HfO₂ (polar orthorhombic, No. 29) doped with Sc on 3.12% of cation sites and H on 1.56% of anion sites, stress-free, one quasi-random Hf31ScO63H cell by r2SCAN+rVV10 => average Z*_Born(Sc) 3.88 e, average Z*_Born(Hf) 5.19 e, average Z*_Born(O) -2.60 e, average Z*_Born(H) -0.97 e
a-InGaZnO₄ at a low density of 4.75 g/cm³, In atom (bonded to 5 O; 3.66 Å from the defect) at an O vacancy holding one H (charge -1; as H on metal; the missing O was bonded to 2 In and 1 Zn; nearest metals Zn at 1.8 Å, In at 2.3 Å, In at 2.3 Å, Ga at 3.2 Å and Ga at 3.7 Å) by r²SCAN (remark: not checked against measurements; a learned potential made the glass; metals trap two of the electrons, and in HSE06 such forms are almost never as stable as charge +1; without the cell's charged background, about 0.2 eV higher per unit of positive charge; with the core hole its sign may differ) => In 1s binding energy shift without final-state effects, relative to the In average in the defect-free film -0.06 eV, In 1s binding energy shift without final-state effects, relative to the same atom in the absence of the defect -0.04 eV
amorphous multicomponent oxide with In, Ga and Zn cations in a mole ratio of 1:2:1, O atom (bonded to 2 In and 1 Ga; 3.82 Å from the defect) at an O vacancy holding one H (charge -1; as H on metal; the missing O was bonded to 1 In and 2 Ga; nearest metals Ga at 1.9 Å, In at 2.5 Å, Ga at 2.7 Å, In at 3.0 Å and In at 3.6 Å) by r²SCAN (remark: such values missed their lab check; a learned potential made the glass; metals trap two of the electrons, and in HSE06 such forms are almost never as stable as charge +1; includes a lasting rearrangement of the glass) => ¹⁷O quadrupolar coupling constant C_Q 5.35 MHz, quadrupolar asymmetry parameter η_Q 0.85
bare Mo(110) versus amorphous Si3N4 with 4.3 NH2 and 4.3 NH per nm², initial uptake of MoOF4 after the inhibitor aniline (100 Pa; a layer with a one-molecule gap in each cell wherever it stays), precursor at 10 Pa by transition-state theory on r2SCAN+rVV10 (no better than guessing on published processes) (remark: this method missed its lab check on sticking probabilities; first steps on ideal surfaces, not a film's selectivity; one patch of a glass that a learned potential made; the slab has a lower form; this approach missed its lab check on selectivity; uptake on Mo(110) may be too high) => log10[uptake rate on Mo(110) / uptake rate on Si₃N₄] at 250 °C 0.0, log10[uptake rate on Mo(110) / uptake rate on Si₃N₄] at 400 °C 0.0, log10[uptake rate on Mo(110) / uptake rate on Si₃N₄] at 550 °C 0.1
gas-phase dissociation CF3CF2CHF2⁻ (much stretched) → n-C3F7 + H⁻, parent molecule: 1,1,1,2,2,3,3-heptafluoropropane by ωB97M-V//ωB97X-D3(BJ) (remark: not checked against measurements; the ion is at best metastable) => E_diss at 0 K 3.38 eV
gaseous CoI(CO), name: carbonyliodocobalt by B2GP-PLYP-D3(BJ)//ωB97X-D3(BJ) (remark: not checked against measurements) => EA (adiabatic) 1.41 eV
a single Rh adatom on bare wurtzite ZnO(10-10) by transition-state theory on HSE06//r2SCAN+rVV10 with r2SCAN+rVV10's prefactor (remark: the same calculation in r2SCAN+rVV10 missed its lab check on barriers) => single-path hopping rate in the second most favorable direction at 25 °C 0.00038 s⁻¹, single-path hopping rate in the second most favorable direction at 100 °C 0.57 s⁻¹, single-path hopping rate in the second most favorable direction at 250 °C 2300 s⁻¹, single-path hopping rate in the second most favorable direction at 400 °C 230000 s⁻¹
α-quartz SiO2 in P3221, P on Si's site next to interstitial O, charge -1, atom: P with 5 O at 1.58 to 1.69 Å and 1 Si at 2.61 Å, part of the defect by HSE06 ΔSCF on r2SCAN geometries (remark: such values missed their lab check, which had only other elements) => P 2p core-level binding energy shift relative to substitutional P on the Si site in charge state +1 -3.41 eV
cubic molybdenum in Im-3m, no. 229, Sn substitutional by r²SCAN => defect relaxation volume (216-site supercell) 4.1 Å³, distance from the point-defect atom to the closest molybdenum atom 2.80 Å, net atomic charge of the Sn defect atom from Bader analysis -0.22 e
the gas-phase reaction Co(Me-amd)2 → Co + CH3NC(CH3)N(CH3)N(CH3)C(CH3)NCH3, Me-amd: N,N'-dimethylacetamidinate by PBE0-D3(BJ) (remark: not checked against measurements; a ground state's spin is unsure) => reaction enthalpy Δ_rH at T = 298 K 434.0 kJ/mol, entropy of reaction at 298 K and 1 bar 99 J/(mol K)
clean Si(001)-(2×1) surface, band of the Si-H stretch of SiH bonded to three Si (one mode per cell) at the reacting site after the step AsH3(g) → AsH2* + H* (at the two atoms of one dimer (bare Si and bare Si)), 2.4 nm² cell by GGA-PBEsol (remark: the product may have lower forms) => mean bond length ⟨r⟩ of the stretching bonds 1.506 Å
trisilylamine adsorbed on bare Ta(110), coverage 0.81 per nm², reacted: split into Si3NH3 (on Ta) and 6 × H (on Ta), 6 Si-H bonds opened by r2SCAN+rVV10 (remark: this method missed its lab check) => reactive adsorption energy from the gas (negative if exothermic) -10.17 eV
In-Zn-O in the amorphous phase (In:Zn at. ratio 1:3), Zn atom (bonded to 4 O; 3.39 Å from the defect) at an O vacancy holding two H (charge +2; as one H on metal and a hydroxyl; the missing O was bonded to 1 In and 3 Zn; nearest metals Zn at 2.0 Å, Zn at 2.3 Å, Zn at 2.4 Å, In at 2.4 Å and Zn at 3.2 Å) by r²SCAN (remark: not checked against measurements; a learned potential made the glass; without the cell's charged background, about 0.2 eV higher per unit of positive charge; with the core hole its sign may differ) => Zn 1s binding energy shift without final-state effects, relative to the Zn average in the defect-free film 0.45 eV, Zn 1s binding energy shift without final-state effects, relative to the same atom in the absence of the defect 0.36 eV
NH3 adsorbed on diamond(111), with one H on each top C atom, coverage 1.14 per nm², intact by ωB97M-V//r2SCAN+rVV10 (remark: not checked against measurements) => E_slab+ads − E_slab − E_ads,free -0.14 eV
an adlayer of cod on Ir(211), 1.09 nm² cell, cod: 1,5-cyclooctadiene by RPBE//rev-vdW-DF2 (remark: not checked against measurements; a forced packing, past saturation) => integral adsorption energy per adsorbate at 3.7 nm⁻² (negative if bound) 0.48 eV
gas-phase dissociative electron attachment e⁻ + IrMeCl2 → IrMeCl + Cl⁻ by B2GP-PLYP-D3(BJ)//ωB97X-D3(BJ) (remark: not checked against measurements; a ground state's spin is unsure) => thermochemical threshold at 0 K 0.10 eV